Calculated properties

compound & symmetry & case & functional & remark & result \\
\hline
otherwise bare Si(001)-(2×1) strained −3.0% in plane & - & reaction SiH2* → SiH* + H* (decomposition of an adsorbed fragment; the group's H moves to a surface Si atom that is two bonds from its site) bridging the two atoms of one dimer (Si and Si), 2.22 nm² surface cell & HSE06-D3(BJ)//r2SCAN+rVV10 & r2SCAN+rVV10 missed its lab check on barriers; the path was followed in a higher electronic state & activation barrier 1.18 eV; reverse barrier 1.00 eV \\
monoclinic HfO2 & P21/c & interstitial Ir, net spin 0 μB at charge +3 and 1 μB at charge +2 & HSE & - & mass-weighted displacement ΔQ between the charge states (+3/+2) 4.37 amu^½ Å; largest displacement of an atom between the charge states (+3/+2) 0.52 Å \\
clean (110) surface of RuAl & - & surface Al atom (bonded to 6 Ru and 2 Al, and to W of the adsorbate; 0.3 Å below the adsorbate-free surface's top heavy atom) beside intact adsorbed WCl5, surface coverage 1.00 nm⁻² & r2SCAN ΔSCF on r2SCAN+rVV10 geometries & its lab check passed, but had no case like this; at best metastable, as a reacted form is lower; may include a change of magnetic state & core-level Al 2p3/2 binding-energy shift (relative to the substrate's own line) -0.23 eV; final-state (screening) part of the Al 2p3/2 shift (relative to the substrate's own line) -0.11 eV \\
monoclinic ZrO$_{2}$ & - & N interstitial, most stable geometry for each charge state & HSE & not checked against measurements & lowest principal value of the elastic dipole (positive if it expands the crystal) (charge +1, Fermi level at the valence band top) -1.3 eV; middle principal value of the elastic dipole (positive if it expands the crystal) (charge +1, Fermi level at the valence band top) 5.6 eV; highest principal value of the elastic dipole (positive if it expands the crystal) (charge +1, Fermi level at the valence band top) 9.8 eV \\
CH3CH adsorbed on Sc/Si-terminated ScSi(010) (axes c < a < b) & - & - & r2SCAN+rVV10//rev-vdW-DF2 & the same calculation in rev-vdW-DF2 missed its lab check & formation energy (against CH4(g) and H2(g)) 2.12 eV \\
gaseous SiHFBr2 & - & name: dibromofluorosilane & ωB97M-V without VV10//ωB97X-D3(BJ) & - & dipole moment 0.98 D; mean static electronic polarizability 9.91 Å³ \\
Cu & Fm$\bar{3}$m & freestanding 2.32-nm-thick (100)-oriented thin film, thickness 13 ML, temperature 300 K, current direction [001] & RPBE on rescaled r2SCAN geometries & not checked against measurements & ballistic conductance per width (Fermi level shifted by -0.2 eV) 30.4 G₀/nm; ballistic conductance per width (Fermi level shifted by -0.1 eV) 30.7 G₀/nm; ballistic conductance per width (Fermi level shifted by +0.1 eV) 31.9 G₀/nm; ballistic conductance per width (Fermi level shifted by +0.2 eV) 31.9 G₀/nm \\
gas-phase DEA reaction ReO$_{2}$Br + e⁻ → ReOBr + O⁻ & - & - & ωB97M-V//ωB97X-D3(BJ) & not checked against measurements & thermochemical threshold energy at 0 K 5.14 eV \\
C & Fd-3m & interstitial Mo, neutral & HSE06 (partly with r2SCAN force constants) + T-matrix and Boltzmann transport & the same calculation in r2SCAN missed its lab check; from a small supercell, whose images affect the defect strongly & threshold defect concentration (lowering the lattice thermal conductivity at 300 K by 10%) 8.2e+17 cm⁻³; threshold defect concentration (lowering the lattice thermal conductivity at 300 K by 50%) 1.2e+19 cm⁻³ \\
MoSi2 & I4/mmm & free-standing 1.95 nm thick (001) film, 15 atomic layers, both faces Si-terminated and cut 1.29 Å above the next Mo layer & r²SCAN & this method missed its lab check on elements' work functions & work function 4.60 eV \\
the reaction Al(CH3)2Cl* → Al(CH3)Cl* + CH3* on Al-terminated γ-TiAl(110) & - & - & harmonic transition-state theory on r2SCAN+rVV10//rev-vdW-DF2 & the same calculation in rev-vdW-DF2 missed its lab check on barriers; the slab's lower magnetic state isn't used & log10 of the forward rate constant in s⁻¹ (200 °C) 11.5; log10 of the forward rate constant in s⁻¹ (300 °C) 11.7; log10 of the forward rate constant in s⁻¹ (400 °C) 11.9; log10 of the backward rate constant in s⁻¹ (300 °C, per site at unit coverages) 11.1; log10 of the reaction probability per collision from the gas (300 °C) 0.0 \\
Fe & Im$\bar{3}$m & (110) cleavage with Sn replacing Fe atoms at the fracture plane, Sn areal density 4.55 nm⁻², i.e. 1 per 4 in-plane primitive cells, uncharged cell, interlayer spacing 1.97 Å at the cut & GGA-PBEsol & - & traction (at a rigid opening of 0.25 Å) 26.4 GPa; traction (at a rigid opening of 0.45 Å) 32.9 GPa; traction (at a rigid opening of 0.53 Å) 33.3 GPa; traction (at a rigid opening of 0.65 Å) 32.5 GPa; traction (at a rigid opening of 0.9 Å) 27.6 GPa; traction (at a rigid opening of 1.4 Å) 16.2 GPa \\